Task: estimate the DFT-HSE06 result for a neutral S vacancy in MgCdSTe [I212121] (32-atom cell).
Answer: computed widest gap in the density of states around EF 1.841 eV and computed E_gap (HOMO-LUMO) 1.841 eV

Task: estimate the r2SCANh result for KGeVCl6 [P312].
Answer: computed widest gap in the density of states around EF 2.722 eV, computed E_gap (HOMO-LUMO) 0.823 eV and largest atomic spin magnetic moment 2.178 Bohr magnetons